Calculated properties

[AM05] (11-20)-oriented Ga2InSbAs2 surface (P3m1, #156), 6.4 Å thick film: E_vac − E_CBM = 4.34 eV
[MACE-MPA-0 (machine-learned potential)] Ag3CsCl4 (Pm-3m, #221): B_0 = 25 GPa
[r2SCAN meta-GGA] (110)-oriented HgY surface (Pm-3m, #221), 7.8 Å thick film: average DOS within approximately ±0.2 eV of the Fermi level = 0.905 states/eV per atom
[GGA-PBE] NiCo2Fe3 (Cmmm, #65): cell volume per atom = 11.5 Å3/atom